Formula, Space group, Method, Result
AgSbF6, R-3, BLYP, lowest ω_opt(Γ) (< 0 if imaginary) 72.62 cm^-1
CaSiP2O8, C2/m, TPSSh, calculated band gap 6.95 eV